Al2VZn in P4/mmm by r²SCAN => stiffness coefficient c11 212 GPa, stiffness coefficient c12 69.5 GPa, stiffness coefficient c13 58.6 GPa, stiffness coefficient c33 187 GPa, stiffness coefficient c44 96.0 GPa, stiffness coefficient c66 99.8 GPa
CoIn2LaTe in P4/mmm by r²SCAN+rVV10 => per-atom electron population of the occupied La(5d) states 2.3, mean energy of the filled lanthanum 5d states measured from the Fermi level -2.64 eV, per-atom electron population of the occupied La(4f) states 0.3, mean energy of the filled lanthanum 4f states measured from the Fermi level -1.16 eV, per-atom electron population of the occupied Co(3d) states 8.0, mean energy of the filled cobalt 3d states measured from the Fermi level -1.41 eV